DFT results

Q: What does r2SCAN+D4 give for WMo3Se2S6 (space group P-6m2)?
A: The electron density-of-states effective mass is 2.61 m_e, the minimum energy separation to the next conduction band for states near the CBM is 0.00 eV, the smallest principal value of the conduction-band effective mass tensor is 0.44 m_e, the energy of the next band above the CBM at the same k-point, relative to the CBM is 0.00 eV, the valence-band DOS effective mass is 1.49 m_e and the closest approach in energy of the top valence band to the next lower band around the VBM is 0.07 eV.

Q: What does r2SCAN give for Na$_2$FeAgAs$_2$ (space group #115)?
A: The electron density-of-states effective mass is 9.54 m_e, the smallest principal value of the conduction-band effective mass tensor is 1.88 m_e, the largest principal value of the conduction-band effective mass tensor is 8.07 m_e, the energy of the next band above the CBM at the same k-point, relative to the CBM is 0.35 eV, the valence-band DOS effective mass is 1.32 m_e and the lowest hole effective mass in any crystal direction is 0.25 m_e.

Q: What does r2SCAN+rVV10 give for SbSeBr (space group #156)?
A: The electron density-of-states effective mass is 0.40 m_e, the smallest principal value of the conduction-band effective mass tensor is 0.29 m_e, the largest principal value of the conduction-band effective mass tensor is 0.90 m_e, the energy of the next band above the CBM at the same k-point, relative to the CBM is 1.02 eV, the valence-band DOS effective mass is 1.99 m_e and the lowest hole effective mass in any crystal direction is 0.61 m_e.

Q: What does r2SCAN give for dolomite-type MgCd(CO3)2 (space group R-3)?
A: The electron density-of-states effective mass is 1.35 m_e, the smallest principal value of the conduction-band effective mass tensor is 0.64 m_e, the largest principal value of the conduction-band effective mass tensor is 6.24 m_e, the energy of the next band above the CBM at the same k-point, relative to the CBM is 1.55 eV, the valence-band DOS effective mass is 14.63 m_e and the lowest hole effective mass in any crystal direction is 2.47 m_e.

Q: What does r2SCAN give for anti-K2NiF4-type Ba$_4$As$_2$O?
A: The electron density-of-states effective mass is 0.34 m_e, the smallest principal value of the conduction-band effective mass tensor is 0.23 m_e, the largest principal value of the conduction-band effective mass tensor is 0.85 m_e, the energy of the next band above the CBM at the same k-point, relative to the CBM is 0.61 eV, the valence-band DOS effective mass is 1.03 m_e and the lowest hole effective mass in any crystal direction is 0.34 m_e.

Q: What does r2SCAN give for TeO$_3$ (space group #167)?
A: The electron density-of-states effective mass is 0.575 m_e, the smallest principal value of the conduction-band effective mass tensor is 0.458 m_e, the largest principal value of the conduction-band effective mass tensor is 0.681 m_e, the energy of the next band above the CBM at the same k-point, relative to the CBM is 5.00 eV, the valence-band DOS effective mass is 9.329 m_e and the lowest hole effective mass in any crystal direction is 2.575 m_e.

Q: What does r2SCAN+rVV10 give for SrCa2MgSi2 (space group Pmc21)?
A: The electron density-of-states effective mass is 1.16 m_e, the smallest principal value of the conduction-band effective mass tensor is 0.36 m_e, the largest principal value of the conduction-band effective mass tensor is 1.14 m_e, the energy of the next band above the CBM at the same k-point, relative to the CBM is 0.57 eV, the valence-band DOS effective mass is 0.70 m_e and the lowest hole effective mass in any crystal direction is 0.20 m_e.

Q: What does r2SCAN+rVV10 give for Sr$_2$PbSe$_3$ (space group #164)?
A: The electron density-of-states effective mass is 0.33 m_e, the smallest principal value of the conduction-band effective mass tensor is 0.23 m_e, the largest principal value of the conduction-band effective mass tensor is 0.90 m_e, the energy of the next band above the CBM at the same k-point, relative to the CBM is 1.38 eV, the valence-band DOS effective mass is 0.54 m_e and the lowest hole effective mass in any crystal direction is 0.44 m_e.

Q: What does r2SCAN give for ZnSnTa2O8 (space group P2)?
A: The electron density-of-states effective mass is 1.64 m_e, the smallest principal value of the conduction-band effective mass tensor is 1.11 m_e, the largest principal value of the conduction-band effective mass tensor is 2.85 m_e, the energy of the next band above the CBM at the same k-point, relative to the CBM is 0.90 eV, the valence-band DOS effective mass is 5.47 m_e and the lowest hole effective mass in any crystal direction is 3.14 m_e.

Task: estimate the r2SCAN+rVV10 result for ZrGeTe3Se (space group Pnma).
Answer: electron density-of-states effective mass 1.87 m_e, smallest principal value of the conduction-band effective mass tensor 0.38 m_e, largest principal value of the conduction-band effective mass tensor 2.97 m_e, energy of the next band above the CBM at the same k-point, relative to the CBM 0.00 eV, valence-band DOS effective mass 0.47 m_e and lowest hole effective mass in any crystal direction 0.33 m_e

Q: What does r2SCAN+rVV10 give for InI (space group #225)?
A: The electron density-of-states effective mass is 0.68 m_e, the smallest principal value of the conduction-band effective mass tensor is 0.29 m_e, the largest principal value of the conduction-band effective mass tensor is 0.29 m_e, the energy of the next band above the CBM at the same k-point, relative to the CBM is 1.27 eV, the valence-band DOS effective mass is 0.60 m_e and the lowest hole effective mass in any crystal direction is 0.24 m_e.

Q: What does r2SCAN give for Tl$_4$V$_2$O$_7$ (space group #164)?
A: The electron density-of-states effective mass is 3.74 m_e, the smallest principal value of the conduction-band effective mass tensor is 1.32 m_e, the largest principal value of the conduction-band effective mass tensor is 8.90 m_e, the energy of the next band above the CBM at the same k-point, relative to the CBM is 0.00 eV, the valence-band DOS effective mass is 0.71 m_e and the lowest hole effective mass in any crystal direction is 0.56 m_e.

Task: estimate the r2SCAN+rVV10 result for half-Heusler HfIrSb.
Answer: electron density-of-states effective mass 0.26 m_e, smallest principal value of the conduction-band effective mass tensor 0.29 m_e, largest principal value of the conduction-band effective mass tensor 0.29 m_e, energy of the next band above the CBM at the same k-point, relative to the CBM 1.77 eV, valence-band DOS effective mass 2.01 m_e and lowest hole effective mass in any crystal direction 0.51 m_e

Task: estimate the r2SCAN+rVV10 result for LiSrN (space group #131).
Answer: electron density-of-states effective mass 0.28 m_e, smallest principal value of the conduction-band effective mass tensor 0.21 m_e, largest principal value of the conduction-band effective mass tensor 0.33 m_e, energy of the next band above the CBM at the same k-point, relative to the CBM 1.61 eV, valence-band DOS effective mass 1.84 m_e and lowest hole effective mass in any crystal direction 0.86 m_e

Q: What does r2SCAN+D4 give for ScTeI (space group #59)?
A: The electron density-of-states effective mass is 2.38 m_e, the minimum energy separation to the next conduction band for states near the CBM is 0.00 eV, the smallest principal value of the conduction-band effective mass tensor is 0.74 m_e, the largest principal value of the conduction-band effective mass tensor is 2.10 m_e, the energy of the next band above the CBM at the same k-point, relative to the CBM is 0.00 eV and the valence-band DOS effective mass is 0.77 m_e.

Q: What does r2SCAN+rVV10 give for CrSBr (space group Pmmn)?
A: The electron density-of-states effective mass is 3.46 m_e, the smallest principal value of the conduction-band effective mass tensor is 0.23 m_e, the largest principal value of the conduction-band effective mass tensor is 33.31 m_e, the energy of the next band above the CBM at the same k-point, relative to the CBM is 0.00 eV, the valence-band DOS effective mass is 0.87 m_e and the lowest hole effective mass in any crystal direction is 0.50 m_e.

Q: What does r2SCAN+rVV10 give for BaAg$_2$GeS$_4$ (space group #121)?
A: The electron density-of-states effective mass is 0.24 m_e, the smallest principal value of the conduction-band effective mass tensor is 0.21 m_e, the largest principal value of the conduction-band effective mass tensor is 0.34 m_e, the energy of the next band above the CBM at the same k-point, relative to the CBM is 2.03 eV, the valence-band DOS effective mass is 0.57 m_e and the lowest hole effective mass in any crystal direction is 0.47 m_e.

Task: estimate the r2SCAN+rVV10 result for barium monoferrite (BaFe$_2$S$_4$).
Answer: electron density-of-states effective mass 7.57 m_e, smallest principal value of the conduction-band effective mass tensor 2.66 m_e, largest principal value of the conduction-band effective mass tensor 3.20 m_e, energy of the next band above the CBM at the same k-point, relative to the CBM 0.22 eV, valence-band DOS effective mass 6.90 m_e and lowest hole effective mass in any crystal direction 0.78 m_e

Task: estimate the r2SCAN result for ordered Ge$_{0.5}$Si$_{0.5}$O$_2$ (space group #113).
Answer: electron density-of-states effective mass 0.54 m_e, smallest principal value of the conduction-band effective mass tensor 0.53 m_e, largest principal value of the conduction-band effective mass tensor 0.57 m_e, energy of the next band above the CBM at the same k-point, relative to the CBM 2.07 eV, valence-band DOS effective mass 6.01 m_e and lowest hole effective mass in any crystal direction 2.73 m_e

Q: What does r2SCAN give for α-SrCN$_2$?
A: The electron density-of-states effective mass is 0.68 m_e, the smallest principal value of the conduction-band effective mass tensor is 0.52 m_e, the largest principal value of the conduction-band effective mass tensor is 0.93 m_e, the energy of the next band above the CBM at the same k-point, relative to the CBM is 0.65 eV, the valence-band DOS effective mass is 3.47 m_e and the lowest hole effective mass in any crystal direction is 0.89 m_e.

Task: estimate the r2SCAN result for LiSr2SbO (space group P4/mmm).
Answer: electron density-of-states effective mass 0.20 m_e, smallest principal value of the conduction-band effective mass tensor 0.10 m_e, largest principal value of the conduction-band effective mass tensor 0.32 m_e, energy of the next band above the CBM at the same k-point, relative to the CBM 1.48 eV, valence-band DOS effective mass 0.28 m_e and lowest hole effective mass in any crystal direction 0.07 m_e

Q: What does r2SCAN give for KLiZnS$_2$ (space group #156)?
A: The electron density-of-states effective mass is 0.27 m_e, the smallest principal value of the conduction-band effective mass tensor is 0.23 m_e, the largest principal value of the conduction-band effective mass tensor is 0.44 m_e, the energy of the next band above the CBM at the same k-point, relative to the CBM is 2.33 eV, the valence-band DOS effective mass is 3.15 m_e and the lowest hole effective mass in any crystal direction is 1.17 m_e.

Task: estimate the r2SCAN+rVV10 result for KLaHg$_2$Se$_4$ (space group #164).
Answer: electron density-of-states effective mass 0.10 m_e, smallest principal value of the conduction-band effective mass tensor 0.08 m_e, largest principal value of the conduction-band effective mass tensor 0.21 m_e, energy of the next band above the CBM at the same k-point, relative to the CBM 0.84 eV, valence-band DOS effective mass 1.31 m_e and lowest hole effective mass in any crystal direction 0.58 m_e

Q: What does r2SCAN give for PbPo(BO$_3$)$_2$ (space group #148)?
A: The electron density-of-states effective mass is 1.97 m_e, the smallest principal value of the conduction-band effective mass tensor is 0.76 m_e, the largest principal value of the conduction-band effective mass tensor is 1.40 m_e, the energy of the next band above the CBM at the same k-point, relative to the CBM is 0.79 eV, the valence-band DOS effective mass is 0.86 m_e and the lowest hole effective mass in any crystal direction is 0.60 m_e.

Q: What does r2SCAN+rVV10 give for NiSe$_6$I$_2$ (space group #2)?
A: The electron density-of-states effective mass is 1.64 m_e, the smallest principal value of the conduction-band effective mass tensor is 0.32 m_e, the largest principal value of the conduction-band effective mass tensor is 8.57 m_e, the energy of the next band above the CBM at the same k-point, relative to the CBM is 1.54 eV, the valence-band DOS effective mass is 2.95 m_e and the lowest hole effective mass in any crystal direction is 0.81 m_e.

Q: What does r2SCAN give for CaMn$_2$N$_2$ (space group #164)?
A: The electron density-of-states effective mass is 4.74 m_e, the smallest principal value of the conduction-band effective mass tensor is 0.80 m_e, the largest principal value of the conduction-band effective mass tensor is 1.97 m_e, the energy of the next band above the CBM at the same k-point, relative to the CBM is 1.38 eV, the valence-band DOS effective mass is 1.41 m_e and the lowest hole effective mass in any crystal direction is 0.56 m_e.

Task: estimate the r2SCAN result for Ag$_2$YBiS$_4$ (space group #166).
Answer: electron density-of-states effective mass 0.281 m_e, smallest principal value of the conduction-band effective mass tensor 0.168 m_e, largest principal value of the conduction-band effective mass tensor 0.979 m_e, energy of the next band above the CBM at the same k-point, relative to the CBM 1.45 eV, valence-band DOS effective mass 4.594 m_e and lowest hole effective mass in any crystal direction 0.58 m_e

Task: estimate the r2SCAN result for NbWHSe$_4$ (space group #187).
Answer: electron density-of-states effective mass 2.12 m_e, smallest principal value of the conduction-band effective mass tensor 0.63 m_e, largest principal value of the conduction-band effective mass tensor 0.70 m_e, energy of the next band above the CBM at the same k-point, relative to the CBM 0.70 eV, valence-band DOS effective mass 1.68 m_e and lowest hole effective mass in any crystal direction 1.03 m_e

Q: What does r2SCAN give for Li$_{10}$Hf$_2$MoN$_8$ (space group #11)?
A: The electron density-of-states effective mass is 6.17 m_e, the smallest principal value of the conduction-band effective mass tensor is 2.72 m_e, the largest principal value of the conduction-band effective mass tensor is 19.7 m_e, the energy of the next band above the CBM at the same k-point, relative to the CBM is 0.36 eV, the valence-band DOS effective mass is 1.66 m_e and the lowest hole effective mass in any crystal direction is 0.37 m_e.

Task: estimate the r2SCAN+rVV10 result for AgSbS2 (space group Fdd2).
Answer: electron density-of-states effective mass 1.84 m_e, smallest principal value of the conduction-band effective mass tensor 0.21 m_e, largest principal value of the conduction-band effective mass tensor 1.10 m_e, energy of the next band above the CBM at the same k-point, relative to the CBM 0.13 eV, valence-band DOS effective mass 0.35 m_e and lowest hole effective mass in any crystal direction 0.17 m_e

Q: What does r2SCAN give for BiTaO$_4$ (space group #15)?
A: The electron density-of-states effective mass is 2.52 m_e, the smallest principal value of the conduction-band effective mass tensor is 0.92 m_e, the largest principal value of the conduction-band effective mass tensor is 2.48 m_e, the energy of the next band above the CBM at the same k-point, relative to the CBM is 0.23 eV, the valence-band DOS effective mass is 1.48 m_e and the lowest hole effective mass in any crystal direction is 0.56 m_e.

Task: estimate the r2SCAN result for Na2CdGeO4 (space group Pc).
Answer: electron density-of-states effective mass 0.38 m_e, smallest principal value of the conduction-band effective mass tensor 0.37 m_e, largest principal value of the conduction-band effective mass tensor 0.40 m_e, energy of the next band above the CBM at the same k-point, relative to the CBM 3.21 eV, valence-band DOS effective mass 14.43 m_e and lowest hole effective mass in any crystal direction 6.72 m_e